Simulation summary

With r²SCAN, we obtain for GeN$_{3}$Ta [Cc, monoclinic] a total magnetic moment per atom of 0.00 μ_B/atom.
Calculations on CsLuS$_{2}$ [R$\bar{3}$m, rhombohedral] with r²SCAN yield a total magnetic moment per atom of 0.00 μ_B/atom.
With r2SCAN+D4, we obtain for BiTeZn [R$\bar{3}$m, rhombohedral] a total magnetic moment per atom of 0.00 μ_B/atom.
Calculations on AuCl$_{4}$Cu [C2/c, monoclinic] with optB86b-vdW yield a total magnetic moment per atom of 0.00 μ_B/atom.